DFT results

formula  system  functional  remark  result
4H-silicon carbide  defect pair of a F interstitial defect and a Ti substitutional on Si (Fᵢ–Ti_Si), 4H polytype, charge +1, on the Si site with 4 C at 1.88 to 1.89 Å, atom: F with 1 C at 1.45 Å and 1 Ti at 1.86 Å, part of the defect  HSE06 ΔSCF on r2SCAN geometries  such values missed their lab check, which had only other elements  core-level F 1s binding-energy shift (relative to F on C's site at charge +1) -0.21 eV
bare β-Si3N4(0001)  F atom (in C2F2; bonded to C; F-C 1.34 Å) of reacted hexafluorobutadiene (split into C2F3 (on N and Si), C2F2 (on N and Si) and F (on Si)), coverage 0.67 per nm²  r2SCAN ΔSCF on r2SCAN+rVV10 geometries  not checked against measurements; the surface is metastable, as it has a lower form; other products may be lower  core-level F 1s binding-energy shift (relative to F bonded to C in gaseous C4F6, F-C 1.31 Å) -2.36 eV; initial-state part of the F 1s shift (relative to F bonded to C in gaseous C4F6, F-C 1.31 Å) -0.81 eV; final-state (screening) part of the F 1s shift (relative to F bonded to C in gaseous C4F6, F-C 1.31 Å) -1.55 eV